Within PBEsol, a neutral Zr vacancy in ScZrTiAl (P4/nmm) (32-atom cell) is found to have a density of states within about 0.4 eV of the Fermi level of 1.099 states/eV per atom. Within HSE06, the point defect W<sub>Ti</sub> in AlCTi<sub>2</sub> MAX phase (1-in-16 replacement) is found to have a density of states within about 0.4 eV of the Fermi level of 0.286 states/eV per atom. Within HSE06, a neutral Zn vacancy in LaPd4Zn (Cmmm) (36-atom cell) is found to have a density of states within about 0.4 eV of the Fermi level of 0.277 states/eV per atom. Within r2SCAN+SOC, the neutral point defect Ru<sub>Ta</sub> in RuSiTa (Pnma, No. 62) (calculated in a cell of 24 atoms) is found to have a density of states within about 0.4 eV of the Fermi level of 0.506 states/eV per atom. Within r²SCAN, Cr<sub>4</sub>Mo (I4/m, No. 87) (remark: doubtful: the average over energy may be far from the value at the Fermi level itself, and can even change the other way) is found to have a density of states within about 0.4 eV of the Fermi level of 0.697 states/eV per atom. ordered In<sub>0.5</sub>Ga<sub>0.5</sub>S (I4/mcm, No. 140) was studied in HSE06 (remark: doubtful: the average over energy may be far from the value at the Fermi level itself, and can even change the other way), where its density of states within about 0.4 eV of the Fermi level equals 0.077 states/eV per atom. TiTaW6 (P4/mmm) was studied in HISS, where its density of states within about 0.4 eV of the Fermi level equals 0.513 states/eV per atom. Within r2SCAN+rVV10, As substituting for Se (site 3 of 3) in TaPtSSe3 (P3m1) (1 in 12) is found to have a density of states within about 0.4 eV of the Fermi level of 0.465 states/eV per atom. Ge substituting for Al in Ag7Al (Fm-3m) (1 in 4) was studied in BEEF-vdW, where its density of states within about 0.4 eV of the Fermi level equals 0.247 states/eV per atom. The point defect Au<sub>Ni</sub> in CuGa<sub>4</sub>Ni (Fmmm, No. 69) (1-in-4 replacement) was studied in r²SCAN, where its density of states within about 0.4 eV of the Fermi level equals 0.389 states/eV per atom. A neutral S-on-Cu antisite in Cu2STe (I-42d) (32-atom cell) was studied in r²SCAN, where its density of states within about 0.4 eV of the Fermi level equals 0.612 states/eV per atom. Within WC, the point defect Pd<sub>Au</sub> in AuCu<sub>2</sub>Mg (I4/mmm, No. 139) (with 11.1% palladium) is found to have a density of states within about 0.4 eV of the Fermi level of 0.299 states/eV per atom.